Computed values

r²SCAN+rVV10 run on OH on GaN(10-10) capped by one F per surface Ga and one H per surface N, coverage 1.01 per nm², intact (remark: a bond of the surface opens) finished: shortest bond from adsorbate O to surface Ga = 1.80 Å, shortest hydrogen bond (O-H···F, from the adsorbate's H to the acceptor) = 1.81 Å, largest change in O-H bond length on adsorption = -0.002 Å